Calculated properties

SiO2(0001) (α-quartz, 9.7 F per nm²) after adsorbing 1.4 HF per nm², lateral cell area of 1.44 nm²; r2SCAN+rVV10 (remark: a rebuilt layer, which a real surface needn't reach); mean atoms-in-molecules (AIM) charge by Bader partitioning for added H with O coordination number 1 0.59 e; mean H-O bond length for added hydrogen bonded to 1 O 0.962 Å
initially adsorbate-free CoSi2(111) with an outermost Si-Co-Si trilayer, bearing 0.9 adsorbed Cl atoms per nm², reaction Cl(g) → Cl(surface), lateral cell area of 1.10 nm²; rev-vdW-DF2//r2SCAN+rVV10 (remark: not checked against measurements); mean ΔE_rxn from zero up to this coverage -3.26 eV
bare amorphous HfO2 substrate, Br atom (bonded to Hf of the surface) of reacted HBr (split into Br (on Hf) and H (on O)), θ = 0.84 nm⁻²; r2SCAN+rVV10 (remark: one small patch, and a learned potential made the glass; other products may be lower); adsorbate–surface Br–Hf bond length 2.55 Å; height along the surface normal, measured from the adsorbate-free slab's topmost heavy atom 0.7 Å
α-In2Se3-type AlGaSSe2 monolayer, atomic planes Se/Al/S/Ga/Se from bottom to top, reversed polarity (4-fold metal at top), cell clamped to the polar one (4-fold metal at bottom); HSE06 on r2SCAN+rVV10 geometries (remark: not checked against measurements; the polar form has no barrier to reversal); energy of the valence band top at the Gamma point measured from the vacuum level above -5.183 eV; E_CBM(Γ) − E_vac (top side) -3.016 eV
a C dangling bond (backed by three Si, a C adatom over a second-layer C) with added F near the interface of nitrided SiO2 on the polar faces of 4H-SiC, 0.4 Å into the amorphous SiO2 from interface 1, the Si face, (0001), of 4H-SiC against nitrided SiO2; DFT-HSE06 (remark: one site in one model; the site was built around H, so may be tight; a lower structure may be missing; not checked against measurements); binding energy (bound if positive) versus interstitial F at a depth of 7.3 Å in 4H-SiC, Fermi energy at the VBM of 4H-SiC 2.29 eV; dissociation energy to interstitial F 7.3 Å inside the 4H-SiC, Fermi level at the middle of the 4H-SiC band gap 4.36 eV; F binding energy, interstitial reference 7.3 Å into the 4H-SiC (positive = bound), n-type limit with EF at the 4H-SiC CBM 3.76 eV
a-ZnSnO3, reaction Sn-O + H2 → Sn-H + H-O of one molecule with one Sn-O bond, averaged over 2 representative bonds; PBE0-D3(BJ) on r2SCAN+rVV10 geometries (remark: barely checked against measurements; a learned potential made the glass; probably about 0.2 eV too low, to judge by coupled cluster on molecules; the search is unsure in glasses with a metal; reducing the cations instead may be far more favourable; many such bonds gave no path; the molecule may have easier ways to react; at some sites the attacked bond doesn't fully break); reaction barrier measured from the free molecule and the empty glass 1.84 eV
4H-SiC (#186), Mg dopant on a Si site adjacent to a B dopant on a Si site (Mg_Si–B_Si), 4H polytype, charge -1, spin 1, on the quasi-cubic site of Si and the quasi-cubic site of Si, about C1 symmetry, nucleus: C with 1 B at 1.78 Å and 3 Si at 1.88 to 1.90 Å, 2.63 Å from the atom with the most spin; r2SCAN on HSE06 geometries (remark: the ground state is unsure; in a test radical the isotropic part was over 25% off the all-electron value); A_iso(¹³C) 31.9 MHz; anisotropic ¹³C HFC A_aniso (A∥ = A_iso + 2A_aniso) 4.96 MHz
tungsten interstitial in hydrogenated SiCN glass, 21 at.% hydrogen, q = 0, average of the lowest-energy sites of the cells; DFT-r2SCAN (remark: not checked against measurements; the glass is a bond-switching model; the guest binds to a flaw of the glass in some cells; the glass settled further in some cells); heat of solution relative to bulk W 1.07 eV; solution energy with a gas-phase W atom as reference -6.86 eV
the gas-phase protolysis RuOClF3 + HCl → RuOCl2F2 + HF; ωB97M-V//ωB97X-D3(BJ); quantum tunnelling correction factor at 100 °C from the Eckart model for the highest transition state 1.3; quantum tunnelling correction factor at 200 °C from the Eckart model for the highest transition state 1.2; quantum tunnelling correction factor at 300 °C from the Eckart model for the highest transition state 1.1; quantum tunnelling correction factor at 400 °C from the Eckart model for the highest transition state 1.1
amorphous 1:2:1 indium-gallium-zinc oxide, O atom (neighbours Ga at 1.81 Å (which has 4 O), Zn at 1.98 Å (4 O), In at 2.06 Å (5 O)), melt-quench model no. 5, without defects, 1 eV smearing, energy calibration from the experimental ZnO peak position; r2SCAN with half a core hole (remark: such values missed their lab check; a learned potential made the glass); O K-edge absorption threshold (taken at a cross-section of 0.25 Mb) 531.55 eV; O K-edge absorption centroid position in the 528–548 eV window 539.04 eV; O K-edge XAS peak position (1st of 2 peaks) 535.5 eV; O K-edge photoabsorption peak location (no. 2 of 2) 538.5 eV
gaseous S(NHMe)(NEtMe), name: (ethylmethylamido)(methylamido)sulfur; binary-encounter-Bethe (BEB) theory on G0W0 levels//ωB97X-D3(BJ) (remark: not checked against measurements); electron impact energy at maximum σ_ion 72 eV
gaseous SiCl2, name: silicon dichloride; binary-encounter-Bethe (BEB) theory on G0W0 levels//ωB97X-D3(BJ) (remark: this method missed its lab check); maximum total ionisation cross section by electron impact 10.2 Å²
reaction CH4* → CH3* + H* on Si-terminated NbSi2(10-12) precovered with 7.8 CH3 per nm², simulation cell of 1.53 nm² in the surface plane; optB88-vdW//rev-vdW-DF2 (remark: not checked against measurements; the surface itself rearranges; the layer rearranges into a higher form than its reference, and a lower one may exist; may include a further rebuilding of the surface); reaction energy at infinite separation of the adsorbed species 0.44 eV
bare θ-TaN(0001), ending in Ta, ordered monolayer of the phosphonic acid C10H6F17O3P (R-PO(OH)2 → RPO3H* + ½ H2, R = 1H,1H,2H,2H-perfluorodecyl); optB88-vdW on rev-vdW-DF2 geometries (remark: this kind of calculation missed its lab check; at one density or more, a head's P has sunk onto the metal, so it's no plain phosphonate; at one density or more, a packing that reacted further is lower, so the layer may not last; at one density or more, a proton has passed between the heads, so the equation gives their average form); surface coverage that minimizes the energy per molecule (out of 2.69, 3.36 and 3.84) 3.84 molecules/nm²
alpha-Al2O3 (#167), vacant O site adjacent to a La dopant on an Al site (Va_O–La_Al), μ_tot(q = +2) = 0 μB, μ_tot(q = +1) = 1 μB, q = +2 in a metastable atomic configuration; r2SCAN + one-dimensional multiphonon theory with HSE06 coupling (remark: other routes probably dominate; such values missed their lab check badly, and real capture can be far faster); direct MPE electron capture cross section at 300 K (initial charge +2) 7.1e-23 cm²
amorphous InZnO_x (In/Zn = 1/5), O atom (bonded to 4 Zn; 2.64 Å from the defect) at an O vacancy with one H 3.5 Å away (charge -1; as H on metal; the missing O was bonded to 1 In and 3 Zn; the metals nearest to the vacant site are In at 1.6 Å, Zn at 1.9 Å, Zn at 2.6 Å, Zn at 2.6 Å and Zn at 3.0 Å); LAK on r2SCAN geometries (remark: such values missed their lab check; a learned potential made the glass; metals trap two of the electrons, and in HSE06 such forms are almost never as stable as charge +1; includes a lasting rearrangement of the glass); ¹⁷O quadrupolar coupling constant C_Q 2.06 MHz
C (#227), single vacancy adjacent to Sn at a substitutional site (Va_C–Sn_C), charge +1, spin 1/2, about C2h symmetry, nucleus: C with 3 C at 1.51 Å and 1 Sn at 2.09 Å, with the most spin, mean of 2 alike; r2SCAN on HSE06 geometries (remark: in a test radical the isotropic part was over 25% off the all-electron value); A_iso(¹³C) 79.2 MHz; anisotropic ¹³C HFC A_aniso (A∥ = A_iso + 2A_aniso) 27.6 MHz
amorphous HfO2 film on amorphous SiO2, O atom (bonded to 3 Hf at 1.99 to 2.24 Å; 3.6 Å from the defect's centre; 3.1 Å into the amorphous HfO2 from the interface) at interstitial O (charge +2; 5.4 Å into the amorphous HfO2 from the interface) in a stack; HSE06 ΔSCF (remark: atoms' shifts narrowly missed their lab check; one small model of the interface; includes a wider rearrangement of the stack); O 1s core-level shift with respect to the mean binding energy in the interior of a-HfO2 without the defect -0.34 eV
rock-salt SrO with 2 Ba for Sr in 16 formula units, one quasi-random cell, stress-free, space group Fmmm, pseudocubic axes a ≤ b ≤ c; DFT-PBEsol (remark: the same calculation in r2SCAN+rVV10 missed its lab check); soft-mode frequency along the a axis 168 1/cm; frequency of the b-polarised soft phonon 168 1/cm; soft TO mode frequency for E ∥ c 165 1/cm; a-axis soft-mode contribution normalized to the a-axis ionic dielectric constant 0.34; soft-mode dielectric strength normalised to the sum over all polar phonons (E ∥ b) 0.34; soft-mode share of the c-axis lattice permittivity 0.68
amorphous GaZnO_x (Ga/Zn = 2/1), Ga atom (bonded to 4 O at 1.86 to 1.91 Å), quenched sample no. 6, free of defects; LAK on r2SCAN geometries (remark: such values missed their lab check; a learned potential made the glass); C_Q(⁷¹Ga) -18.9 MHz
beta-Ga2O3 (#12), Zn dopant on a Ga site adjacent to a Ge dopant on a Ga site (Zn_Ga–Ge_Ga), charge +1, spin 1/2, on the Ga site with 4 O at a mean 1.84 Å and the Ga site with 4 O at a mean 1.84 Å, about C1 symmetry, nucleus: Ge with 4 O at 1.74 to 1.78 Å, part of the defect, 4.73 Å from the atom with the most spin; r2SCAN on HSE06 geometries (remark: the isotropic part lacks core polarization); ⁷³Ge Fermi contact hyperfine interaction 0.17 MHz; ⁷³Ge anisotropic hf coupling A_aniso (A∥ = A_iso + 2A_aniso) -0.02 MHz
third intermediate in the aqueous cleavage of the Si-N bond of Si(NHSiH3)2(NH2)-NHSiH3 (a cluster model of silicon nitride) by HF2⁻ with NH4⁺, 3 further explicit waters, etchant at 1 mol/L, its parts already together, associative path; at this point: adduct; B3LYP-D4/C-PCM; Si–N distance to the leaving group 2.019 Å; d(Si–F) of the new bond 1.742 Å; angle of the new bond relative to the bond to the leaving group 179 degrees
HF-mediated In–As bond scission in the InAs model cluster In(OH)2(H2O)-AsH2 in water, 3 additional explicit water molecules, 1 M etchant, pathway in which the metal first binds the incoming group; ωB97M-V/C-PCM//B3LYP-D4 (remark: this method missed its lab check; includes the metal's uptake of water; the metal may hold too few waters); Gibbs energy ΔG of the post-reactive complex relative to the reactants at infinite separation (25 °C) 8.6 kJ/mol
amorphous InGaO_x (In/Ga = 1/2), In atom (with a share of the trapped electrons; neighbours O at 2.12, 2.21, 2.23, 2.34 and 2.41 Å; nearest metal In at 2.78 Å; 2.61 Å from the defect) at interstitial H (charge -1; as a hydroxyl; nearest metals Ga at 2.4 Å, Ga at 2.6 Å, In at 2.6 Å, Ga at 2.7 Å and In at 3.0 Å); LAK on r2SCAN geometries (remark: such values missed their lab check, which had only other elements; a learned potential made the glass; metals trap two of the electrons, and in HSE06 such forms are almost never as stable as charge +1); ¹¹⁵In nuclear quadrupole coupling constant (C_Q) 288 MHz; EFG asymmetry parameter η 0.83
amorphous 4:1:1 indium-gallium-zinc oxide, Zn atom (neighbours O at 2.00, 2.04, 2.10, 2.18 and 2.20 Å; nearest metal In at 3.09 Å), quenched sample no. 6, free of defects; HSE06 ΔSCF on r2SCAN geometries (remark: not checked against measurements; a learned potential made the glass); Zn 2p core-level binding energy shift relative to the Zn average in the defect-free film -0.20 eV
rhombohedral perovskite LaAlO3, B dopant on a La site (B_La); r2SCAN with HSE06 band edges + a polaron self-interaction correction (remark: a lower state may be missing; such peaks were too low in GaN); peak emission energy Eem for electron capture at charge +1 (if radiative) 3.54 eV
amorphous In2O3, In atom (bonded to 5 O; 3.09 Å from the defect) at interstitial H (charge -1; as H on metal; nearest metals In at 1.7 Å, In at 3.1 Å, In at 3.1 Å, In at 3.2 Å and In at 3.5 Å); HSE06 on r2SCAN geometries (remark: such values missed their lab check, which had only other elements; a learned potential made the glass; usually not the lowest form at this charge; includes a lasting rearrangement of the glass); ¹¹⁵In nuclear quadrupole coupling constant (C_Q) -133 MHz
surface reaction SiH4* → SiH3* + H* over PtSi(011), Si-terminated, axes b < a < c, with a preadsorbed Pt density of 17.7 per nm², simulation cell of 1.58 nm² in the surface plane; optB88-vdW//rev-vdW-DF2 (remark: the same calculation in rev-vdW-DF2 missed its lab check on clean surfaces' barriers; a bond is so stretched that an adsorbate may be little more than its pieces; the saddle has no imaginary mode on a rigid slab); reverse activation energy relative to the separately adsorbed products 1.83 eV
diffusion of the pair of substitutional B and a vacancy on Si sites along the (113) twin boundary in C54 TiSi2, with a the shortest axis and c the longest; RPBE (remark: not checked against measurements); energy barrier to migration along [1-10] 1.35 eV; in-plane diffusion barrier ⊥ [1-10] 1.35 eV; minimum migration barrier over directions, relative to the bulk value 0.48 eV; migration barrier in the easiest direction minus the bulk's, plus the segregation energy -2.21 eV
amorphous 1:1:4 indium-gallium-zinc oxide, O atom (of a hydroxyl; neighbours Zn at 2.03 Å (which has 5 O), Zn at 2.06 Å (4 O), In at 2.33 Å (6 O); H at 0.997 Å; 1.0 Å from the defect) at interstitial H (charge +1; as a hydroxyl; nearest metals Zn at 2.4 Å, In at 2.5 Å, Zn at 2.5 Å, In at 2.6 Å and Zn at 2.7 Å), 1 eV line broadening, absolute energy scale set by the measured peak of ZnO; r2SCAN with half a core hole (remark: such values missed their lab check; a learned potential made the glass; includes a lasting rearrangement of the glass); O K-edge absorption threshold (taken at a cross-section of 0.25 Mb) 533.29 eV; O K-edge absorption centroid position in the 528–548 eV window 540.00 eV; photon energy at the only peak of the oxygen K-edge X-ray absorption spectrum 539.9 eV
GaAl3P4 (P-43m), Ca on Al's site, an ordered alloy; r2SCAN with HSE06 band edges + a polaron self-interaction correction (remark: not converged with the cell's size; may be too deep; this method missed its lab check); (1−/0) level relative to the valence band maximum 0.60 eV; (1−/0) level's depth below the conduction band minimum 1.71 eV
aqueous Si-O scission with OH⁻ as the etching species (SiF3-OSi(OH)3 cluster for SiO2), microsolvated by 2 extra waters, 1 mol/L etchant, associative route; ωB97M-V/SMD//B3LYP-D4 (remark: this method missed its lab check); complexation free energy at 25 °C (reactant complex minus separated reactants) -33.6 kJ/mol; first transition-state free energy with respect to infinitely separated reactants (silicon–oxygen bond formation and hydrogen transfer, 25 °C) -23.0 kJ/mol; free-energy difference at 25 °C (first intermediate, an adduct, minus separated reactants) -100.2 kJ/mol; free energy of intermediate 2 (an adduct) with respect to the isolated reactants at 25 °C -64.5 kJ/mol; free energy of TS3 with respect to the isolated reactants at 25 °C for Si–O bond cleavage with 2 hydrogen transfers -26.4 kJ/mol; Gibbs energy ΔG of the post-reactive complex relative to the reactants at infinite separation (25 °C) -93.7 kJ/mol